crystal	space group	system	functional	EA [eV]
MnSr2O3Cl	P4/nmm, No. 129	(100) surface plane, 7.7 Å thick film	r2SCAN+rVV10	3.20
Ga3Al3Sb2PAs3	Cm	(010) surface, 18.4 Å film	PBEsol+D3	4.09
In3Ga2P2As3	Cm	(010) surface, 8.2 Å film	DFT-HSE06	3.67
ScYCS	R3m, No. 160	(11-20) surface plane, 7.1 Å thick film	r2SCAN+D3(BJ)-ATM	2.57
Fr4OCl2	I4/mmm	(100) surface, 8.7 Å film	DFT-PBEsol	1.87
Y2GeCl2	R-3m, No. 166	isolated sheet, 1-layer-thick film	vdW-DF2	4.43
HfTeH2	R3m, No. 160	(11-20) surface plane, 10.6 Å thick film	DFT-HSE06	3.54
BaMgS2	Pmmn	(100) surface, 12.5 Å film	mBEEF	1.90
LiNaTe	P4/nmm, No. 129	(100) surface plane, 11.2 Å thick film	rMS-RPBEl	2.17
K2CsBr3	Immm, No. 71	(010) surface plane, 3.4 Å thick film	PBEsol+D3(BJ)	1.50
Sr4O3F2	C2/m, No. 12	(010) surface plane, 3.6 Å thick film	DFT-PBEsol	1.28
BeGeN2	Pna21, No. 33	(010) surface plane, 14.8 Å thick film	DFT (LDA)	3.57
Pb2SnS3	Pmmn	(010) surface, 18.6 Å film	DFT-r2SCAN	2.94
Au2RbPSe4	I222, No. 23	(001) surface plane, 13.1 Å thick film	DFT-HSE06	3.26
TaTlF6	R-3m, No. 166	(11-20) surface plane, 7.8 Å thick film	DFT-r2SCAN	3.41
ZrGd2O5	Cmcm, No. 63	(001) surface plane, 10.9 Å thick film	DFT-HSE06	0.96